Computed values

- ordered Cs1.5Rb0.5IrClBr5 (Pmm2, no. 25): DFT-LDA (remark: doubtful: it includes the strain energy of another functional's geometry) alloy formation enthalpy from the I4mm parent compounds Cs2IrClBr5 and Rb2IrClBr5 3.104 meV atom⁻¹
- ordered Cs0.5Rb1.5IrClBr5 (Pmm2, no. 25): DFT-LDA (remark: doubtful: it includes the strain energy of another functional's geometry) alloy formation enthalpy from the I4mm parent compounds Cs2IrClBr5 and Rb2IrClBr5 2.224 meV atom⁻¹